{"formula": "Au1 Ga1 Sc1", "sg": "P-6m2", "case": "neutral vacancy on the Sc sublattice (site 1 of 2), 36-atom supercell", "xc": "rev-vdW-DF2", "remark": "doubtful", "density of states within about 0.4 eV of the Fermi level [states/eV per atom]": 0.505}